Computed values

r²SCAN+rVV10 predicts that amorphous In0.56Sn0.27Ga0.17Ox (remark: a learned potential made the glass) has a dens. of 6.646 g/cm3, a modulus of elasticity of 122.057 GPa, an average cation coordination number of 5.643, an average bond length of 2.101 Å and a formation energy relative to the pure elements of -1.818 eV per atom. r²SCAN+rVV10 gives amorphous Hf58Sr42 oxide (remark: a learned potential made the glass) a mass density ρ_m of 7.14 g/cm3. r²SCAN+rVV10 predicts that amorphous Ge13Se51Te36 (remark: a learned potential made the glass) has a dens. of 4.811 g/cm3, a modulus of elasticity of 15.687 GPa, an average coordination number Z of 2.320, an average bond length of 2.519 Å and a formation energy relative to the pure elements of -0.016 eV per atom. r²SCAN+rVV10 gives amorphous Ge0.13As0.38Se0.49 (remark: a learned potential made the glass) a dens. of 4.417 g/cm3, a modulus of elasticity of 17.278 GPa, an average coordination number Z of 2.643, an average bond length of 2.428 Å and a formation energy relative to the pure elements of -0.065 eV per atom. r²SCAN+rVV10 predicts that amorphous In0.34Sn0.29Zn0.29Zr0.08O1.54 (remark: a learned potential made the glass) has a dens. of 6.492 g/cm3, a modulus of elasticity of 115.696 GPa, an average cation coordination number of 5.490, an average bond length of 2.100 Å and a formation energy relative to the pure elements of -1.895 eV per atom. r²SCAN+rVV10 gives amorphous Al0.63Si0.32Ti0.05O1.69 (remark: a learned potential made the glass) a mass density ρ_m of 2.84 g/cm3. r²SCAN+rVV10 gives amorphous silicon boron oxynitride (B/(Si+B) = 0.36, N/(N+O) = 0.56) (remark: a learned potential made the glass) a dens. of 2.378 g/cm3, a modulus of elasticity of 117.459 GPa, an average cation coordination number of 3.583, an average bond length of 1.618 Å and a formation energy relative to the pure elements of -1.693 eV per atom. r²SCAN+rVV10 predicts that amorphous Zn0.33Ga0.3In0.23Al0.14O1.33 (remark: a learned potential made the glass) has a mass density ρ_m of 5.36 g/cm3. r²SCAN+rVV10 gives amorphous Sn0.74Zn0.17Ge0.09O1.83 (remark: a learned potential made the glass) a mass density ρ_m of 6.25 g/cm3. r²SCAN+rVV10 predicts that amorphous As0.15S0.85 (remark: a learned potential made the glass) has a mass density ρ_m of 2.35 g/cm3. r²SCAN+rVV10 predicts that amorphous silicon magnesium oxynitride (Mg/(Si+Mg) = 0.32, N/(N+O) = 0.48) (remark: a learned potential made the glass) has a mass density ρ_m of 2.90 g/cm3. r²SCAN predicts that amorphous W0.6Zr0.26Ta0.14 (remark: a learned potential made the glass) has a mass density ρ_m of 14.4 g/cm3.